Ba2V2Se2OF2 in I4/mmm was studied in HSE06 (remark: not the ground state), where its elastic constant C44 equals 42.59 GPa, its largest spin moment on one atom equals 2.382 μB, its Poisson's ratio (Hill average) equals 0.242, its longitudinal speed of sound in a polycrystal equals 4.677 km/s, its transverse speed of sound in a polycrystal equals 2.728 km/s and its elastic Debye temperature equals 334.9 K.